SevenNet-0 (machine-learned potential) predicts that Ta₃NbAl₁₂ [Im3̄m, #229] (remark: without LO-TO splitting) has a maximum zone-center phonon frequency (no LO-TO splitting) of 312 1/cm.
PBEsol predicts that TiPdSi₂ [P4/mmm, #123] (+2% (001) biaxial strain) has a density of electronic states g(E) within roughly 0.2 eV on either side of the Fermi level of 0.486 states/eV per atom, an E_strain of 6.829 meV per atom and an average of the two in-plane principal stresses (tension taken as positive) of 3.639 GPa.
PBEsol predicts that Ti₂Co₃Ge [P6₃/mmc, #194] has an elastic stiffness coefficient c33 of 381.0 GPa, an elastic stiffness coefficient c44 of 39.18 GPa, a VRH Poisson's ratio of 0.335, a longitudinal acoustic velocity (polycrystalline average) of 6.404 km s⁻¹, a polycrystalline transverse sound velocity of 3.190 km s⁻¹ and an elastic Debye temperature θ_D of 461.6 K.
PBEsol gives In₂AlGaP₂As₂ [Cmm2, #35] an energy difference ΔE with respect to the P2 ordered configuration of 0.113 meV per atom.